At the one-shot HSE06 on r2SCAN+rVV10 orbitals and geometries level, a slab model of the orthorhombic Pca21 Hf<sub>0.5</sub>Zr<sub>0.5</sub>O<sub>2</sub> (011) surface (free-standing, 8 cation layers) (polar axis c, Hf and Zr in alternate planes, at -1.5% biaxial strain, bare) (remark: not checked against measurements; it may have no barrier to the lower form; only metastable; the k-mesh can miss a band edge) shows a χ (bulk CBM, P⁺ surface) of 0.23 eV and an EA (bulk band edge, negative polar face) of 2.26 eV.